DFT results

With GGA-PBEsol, we obtain for AlKS2 [I-42d] a calculated Eg (direct) of 3.614 eV.
Calculations on GaCd2LiS4 [I-42m] ((001)-plane biaxial strain: +3%) with r²SCAN (remark: without LO-TO splitting) yield a highest-frequency Γ mode without LO–TO splitting of 338 cm^-1.
Calculations on InTa2C [P6_3/mmc] with HSE yield a volume of 15 A^3/atom.
Calculations on SbRh3 [Pm-3m] (-1.2% biaxial strain in the (001) plane) with HSE (remark: without LO-TO splitting) yield a highest-frequency Γ mode without LO–TO splitting of 255 cm^-1.
Calculations on LuLiC2O6 [R-3] (under uniaxial strain of +2.4% in the [0001] direction) with r²SCAN yield an avg. transverse strain εT of -0.343 %.
With r²SCAN, we obtain for SrAgLiGe2 [I-4m2] (on the lattice of SrAgCuGe2) a mean density of states in a window of roughly ±0.2 eV centred on EF of 0.332 states/eV per atom.
Calculations on Ir3EuB2 [P6/mmm] with GGA-PBEsol yield a mean density of states in a window of roughly ±0.2 eV centred on EF of 1.098 states/eV per atom, a spin polarisation near the Fermi level of 79.35 %, a Voigt–Reuss–Hill shear modulus of 137.2 GPa, a VRH-averaged elastic modulus E of 348.1 GPa, a C11 of 426.4 GPa and a C12 of 152.4 GPa.
Calculations on ZnSiO3 (zinc metasilicate) [P-1] with r²SCAN (remark: without LO-TO splitting) yield a highest-frequency Γ mode without LO–TO splitting of 971 cm^-1.
With r²SCAN, we obtain for In3GaAl2Sb6 [Pmm2] a min. optical phonon freq. at Γ (imag. as negative) of 37.84 cm^-1.
With r²SCAN, we obtain for Au2LaSrP2 [P-3m1] a mean density of states in a window of roughly ±0.2 eV centred on EF of 0.344 states/eV per atom, an intraband plasma frequency ωp (isotropic average) of 2.523 eV, a ħω_p,ab of 2.992 eV, a bare c-axis plasma frequency ωp,c of 1.096 eV, a direction-averaged ρλ of 31.71 10⁻¹⁶ Ω m² and a ρ0λ within the basal plane of 23.12 10⁻¹⁶ Ω m².
Calculations on ordered Zn0.5Cd0.5Se [Cm] with PET-MAD-S 1.6 (machine-learned potential) yield a volume of 26 A^3/atom.
Calculations on ordered In0.4Al0.6P [I-4m2] (under an applied pressure of 1 GPa) with HSE yield a calculated Eg (direct) of 2.099 eV.
With HSE, we obtain for ZnSbP [I212121] a calculated Eg (direct) of 1.553 eV.
Calculations on SnPbSSe [R3m] with PET-MAD-S 1.6 (machine-learned potential) yield a volume of 27 A^3/atom.
Calculations on Pb2Hg3Se5 [R3m] with SevenNet-0 (machine-learned potential) yield a C44 of 2.41 GPa, a Poisson's ratio (Voigt–Reuss–Hill average) of 0.432, a vL (polycrystal) of 2.348 km/s, a vt (polycrystal) of 0.814 km/s and a Debye temperature ΘD from the average sound velocity of 84.83 K.
Calculations on AlScCs2Te4 [C2] ((001)-plane biaxial strain: +1%) with DFT-LDA yield a strain energy of 0.619 meV per atom and an average in-plane stress (tensile positive) of 0.282 GPa.
Calculations on Ti4MoC5 [I4/m] with MS-PBEl (remark: doubtful: it includes the strain energy of another functional's geometry) yield a formation energy from the elements of -0.8 eV/atom.
Calculations on LuIn3GaN5 [R3m] with GGA-PBEsol yield a min. optical phonon freq. at Γ (imag. as negative) of 44.78 cm^-1, a directionally averaged lattice thermal conductivity κL at 300 K of 38.01 W/(m·K), a κL (⊥ c, 300 K) of 45.34 W/(m·K) and an isotropic average of the lattice thermal conductivity tensor at 300 K in the absence of isotopic disorder of 38.51 W/(m·K).
With DFT-LDA, we obtain for InZrHf [P4/nmm] ((110) in-plane biaxial strain of -3.6%, no out-of-plane cell relaxation) a calculated band gap of 0.0 eV.
With GGA-PBEsol, we obtain for Ti3NbC2N2 [I4/mmm] an intrinsic resistivity at 300 K of 20 uOhm cm.
With r²SCAN, we obtain for MgHfAg4 [Cmmm] (at 1.5 GPa) (remark: without LO-TO splitting) a highest-frequency Γ mode without LO–TO splitting of 237 cm^-1.
With vdW-DF-cx, we obtain for Ca4GeS5 [I4] a volume of 22 A^3/atom.
Calculations on Ga4AsP2Sb [I-4] with AM05 yield an average electron effective mass of 0.06 m_0.
With SCAN+rVV10, we obtain for HfSe2 [R-3m] (+3% biaxial strain in the (0001) plane, other dimensions held) a strain energy of 19.93 meV per atom and an average in-plane stress (tensile positive) of 4.005 GPa.
With GGA-PBEsol, we obtain for SnNiSc [P6_3mc] a formation energy from the elements of -0.7 eV/atom.
With GGA-PBEsol, we obtain for low cristobalite (silica) an a-axis lattice constant of 5.047 angstrom, a c-axis lattice parameter of 7.037 angstrom, a density ρ of 2.227 g/cm3, an average nearest-neighbor distance ⟨dNN⟩ of 1.620 angstrom and an average distance d_avg from Si to the 4 nearest atoms of 1.620 angstrom. When it is measured, a = 4.96, c = 6.94 Å (α-cristobalite) and the density is 2.26 g/cm³ (cristobalite, X-ray density, phase in fly ash sintered at 1200 C, X-ray diffraction).
Calculations on AgRbCsSb [P2_1/m] with AM05 yield a calculated Eg (direct) of 1.158 eV.
With PET-OMAD-S (machine-learned potential), we obtain for PtO (platinum(II) oxide) [P4_2/mmc] a Voigt–Reuss–Hill shear modulus of 39.00 GPa, a VRH-averaged elastic modulus E of 109.9 GPa, a C11 of 247.5 GPa, a C12 of 135.2 GPa, a C13 of 199.5 GPa and a C33 of 346.9 GPa.
Calculations on K2H2S [C2/c] with WC yield a formation energy from the elements of -0.7 eV/atom.
Calculations on GaZnYLa [Imm2] with r²SCAN yield an a-axis lattice constant of 5.196 angstrom, a lattice constant b of 5.196 angstrom, a c-axis lattice parameter of 7.344 angstrom, a density ρ of 6.079 g/cm3, an average nearest-neighbor distance ⟨dNN⟩ of 3.180 angstrom and an average distance d_avg from Ga to the 8 nearest atoms of 3.181 angstrom.
Calculations on MnFeNb2 [Fm-3m] with DFT-LDA yield a volume of 14 A^3/atom.
Calculations on PbAgSeF [P4/nmm] ((001)-plane biaxial strain: -1%) with r²SCAN yield a volume of 20 A^3/atom.